First-principles data

crystal & system & method & remark & result \\
\hline
Al segregated to the coincidence interface between Ru(0001) and O-terminated alpha-quartz SiO2(0001) & ground-state interstitial site, one solute per 0.82 nm² of interface, 13:4 surface-cell match, rotation angle 13.9°, SiO2 under -0.9% and -0.9% in-plane strain & DFT-r2SCAN & not checked against measurements; an idealized interface, with no sites tried inside the SiO2; may depend strongly on the coverage & solute segregation energy, referenced to a substitutional site in bulk Ru (negative values favour segregation) -3.00 eV \\
In at the Σ7 (0001) twist GB in hcp Ru & one segregated atom for every 1.33 nm² of boundary & DFT-r2SCAN & this method missed its lab check & E_seg at the most favorable segregation site, relative to a substitutional site in bulk Ru (negative if bound) -0.84 eV \\
Mg segregant at the N-terminated Ru(0001)/TiN(111) coincidence interface & Γ = 1/1.01 atoms/nm², 16:13 interface supercell, twisted by 13.9°, TiN lattice strained 0.3% and 0.3% & RPBE & not checked against measurements; an idealized interface, with no sites tried inside the TiN & E_seg at the most favorable segregation site, relative to a substitutional site in bulk Ru (negative if bound) -1.99 eV \\
interfacial Cr in the Ru(0001)/β-Si3N4(0001) coincidence-lattice supercell & Γ = 1/1.58 atoms/nm², 25:3 interface supercell, twisted by 30°, Si3N4 lattice strained 2.6% and 2.6% & DFT-PBEsol & not checked against measurements; an idealized interface, with no sites tried inside the Si3N4 & E_seg at the most favorable segregation site, relative to a substitutional site in bulk Ru (negative if bound) -0.18 eV \\
Ag at the coincidence interface of Ru(0001) with bcc Ta(110) & interfacial solute density of one atom per 0.76 nm², 6:5 surface cells in coincidence at 19.5°, tantalum layer strained by 0.2% and -1.8% & DFT-PBEsol & not checked against measurements; an idealized interface, with no sites tried inside the Ta & E_seg at the most favorable segregation site, relative to a substitutional site in bulk Ru (negative if bound) -0.66 eV \\